Simulation summary

1. gas-phase dissociation AsH2(vinyl) → AsH(vinyl) + H: CCSD(T)//ωB97X-D3(BJ) (remark: not checked against measurements) bond dissociation energy at 0 K 2.96 eV